Computed values

crystal; space group; functional; result
BaCaGaGeN; #11; DFT-r2SCAN; "onset of interband transitions 0.65 eV; solar absorptance of an opaque sample 62 %; visible light transmission (VLT) through a 10 nm film 36 %; hyperbolic bandwidth 0.00 eV; interband ε_2 averaged over 800–2500 nm 5.7"
BiInSe₂; #12; r2SCAN+rVV10; "onset of interband transitions 0.68 eV; solar absorptance of an opaque sample 64 %; visible light transmission (VLT) through a 10 nm film 38 %; hyperbolic bandwidth 0.00 eV; interband ε_2 averaged over 800–2500 nm 2.9"
Tl2O3; Ia-3; DFT-r2SCAN; "onset of interband transitions 0.37 eV; solar absorptance of an opaque sample 79 %; visible light transmission (VLT) through a 10 nm film 70 %; interband ε_2 averaged over 800–2500 nm 1.9"
CuAuTeSe₃; #11; DFT-r2SCAN; "onset of interband transitions 0.67 eV; solar absorptance of an opaque sample 54 %; visible light transmission (VLT) through a 10 nm film 30 %; hyperbolic bandwidth 0.00 eV; interband ε_2 averaged over 800–2500 nm 11"
Ba₆UO₈; #225; r2SCAN+U; "onset of interband transitions 0.33 eV; solar absorptance of an opaque sample 87 %; visible light transmission (VLT) through a 10 nm film 93 %; interband ε_2 averaged over 800–2500 nm 3.7"
ScIr₃Si₇; #167; DFT-r2SCAN; "onset of interband transitions 0.48 eV; solar absorptance of an opaque sample 53 %; visible light transmission (VLT) through a 10 nm film 23 %; hyperbolic bandwidth 0.00 eV; interband ε_2 averaged over 800–2500 nm 7.6"
NaYNiH₆; #216; DFT-r2SCAN; "onset of interband transitions 0.38 eV; solar absorptance of an opaque sample 68 %; visible light transmission (VLT) through a 10 nm film 65 %; interband ε_2 averaged over 800–2500 nm 7.8"
Ca₃Mg₄Ge₄; #71; DFT-r2SCAN; "onset of interband transitions 0.45 eV; solar absorptance of an opaque sample 52 %; visible light transmission (VLT) through a 10 nm film 15 %; hyperbolic bandwidth 0.01 eV; interband ε_2 averaged over 800–2500 nm 2.6"
rock-salt CdSe; -; DFT-r2SCAN; "onset of interband transitions 1.84 eV; solar absorptance of an opaque sample 68 %; visible light transmission (VLT) through a 10 nm film 55 %; interband ε_2 averaged over 800–2500 nm 0.02"
RhNbO₄; #65; DFT-r2SCAN; "onset of interband transitions 0.99 eV; solar absorptance of an opaque sample 72 %; visible light transmission (VLT) through a 10 nm film 51 %; hyperbolic bandwidth 0.24 eV; interband ε_2 averaged over 800–2500 nm 1.5"
SrPdBN; P4/nmm; DFT-r2SCAN; "onset of interband transitions 0.35 eV; solar absorptance of an opaque sample 63 %; visible light transmission (VLT) through a 10 nm film 51 %; hyperbolic bandwidth 0.00 eV; interband ε_2 averaged over 800–2500 nm 18"
Ba₂CuP₂; #12; r2SCAN+rVV10; "onset of interband transitions 0.94 eV; solar absorptance of an opaque sample 63 %; visible light transmission (VLT) through a 10 nm film 40 %; hyperbolic bandwidth 0.00 eV; interband ε_2 averaged over 800–2500 nm 2.9"
LaY₂P₃; #164; DFT-r2SCAN; "onset of interband transitions 0.55 eV; solar absorptance of an opaque sample 64 %; visible light transmission (VLT) through a 10 nm film 43 %; hyperbolic bandwidth 0.00 eV; interband ε_2 averaged over 800–2500 nm 7.9"
WMo₂Te₂Se₂S₂; #156; r2SCAN+rVV10; "onset of interband transitions 1.11 eV; solar absorptance of an opaque sample 61 %; visible light transmission (VLT) through a 10 nm film 35 %; hyperbolic bandwidth 0.00 eV; interband ε_2 averaged over 800–2500 nm 1.7"
ordered BaSb₀.₅As₀.₅; #8; r2SCAN+rVV10; "onset of interband transitions 0.50 eV; solar absorptance of an opaque sample 67 %; visible light transmission (VLT) through a 10 nm film 45 %; hyperbolic bandwidth 0.00 eV; interband ε_2 averaged over 800–2500 nm 3.7"
CaGa₂Sb₂; #194; r2SCAN+rVV10; "onset of interband transitions 1.07 eV; solar absorptance of an opaque sample 57 %; visible light transmission (VLT) through a 10 nm film 24 %; hyperbolic bandwidth 0.00 eV; interband ε_2 averaged over 800–2500 nm 1.1"
Sr2FeMoO6; C2/m; r2SCAN+U; "onset of interband transitions 0.73 eV; solar absorptance of an opaque sample 82 %; visible light transmission (VLT) through a 10 nm film 93 %; hyperbolic bandwidth 0.10 eV; interband ε_2 averaged over 800–2500 nm 3.7"
InSe; #139; DFT-r2SCAN; "onset of interband transitions 1.17 eV; solar absorptance of an opaque sample 57 %; visible light transmission (VLT) through a 10 nm film 21 %; hyperbolic bandwidth 0.00 eV; interband ε_2 averaged over 800–2500 nm 0.89"
Au4SnP10; R3m; DFT-r2SCAN; "onset of interband transitions 0.96 eV; solar absorptance of an opaque sample 57 %; visible light transmission (VLT) through a 10 nm film 26 %; hyperbolic bandwidth 0.00 eV; interband ε_2 averaged over 800–2500 nm 3.5"
SrPt; Pnma; DFT-r2SCAN; "onset of interband transitions 0.34 eV; solar absorptance of an opaque sample 52 %; visible light transmission (VLT) through a 10 nm film 37 %; hyperbolic bandwidth 0.00 eV; interband ε_2 averaged over 800–2500 nm 28"
Y₃Ag₃SnSe₈; #166; r2SCAN+rVV10; "onset of interband transitions 0.89 eV; solar absorptance of an opaque sample 73 %; visible light transmission (VLT) through a 10 nm film 67 %; hyperbolic bandwidth 0.00 eV; interband ε_2 averaged over 800–2500 nm 0.89"
ZnSiP; #12; DFT-r2SCAN; "onset of interband transitions 1.71 eV; solar absorptance of an opaque sample 65 %; visible light transmission (VLT) through a 10 nm film 51 %; hyperbolic bandwidth 0.00 eV; interband ε_2 averaged over 800–2500 nm 0.40"
TaTe₂; #12; r2SCAN+rVV10; "onset of interband transitions 0.37 eV; solar absorptance of an opaque sample 59 %; visible light transmission (VLT) through a 10 nm film 36 %; hyperbolic bandwidth 0.00 eV; interband ε_2 averaged over 800–2500 nm 13"
CsRb2AuO; P4/mmm; r2SCAN+rVV10; "onset of interband transitions 0.38 eV; solar absorptance of an opaque sample 88 %; visible light transmission (VLT) through a 10 nm film 91 %; hyperbolic bandwidth 0.00 eV; interband ε_2 averaged over 800–2500 nm 0.96"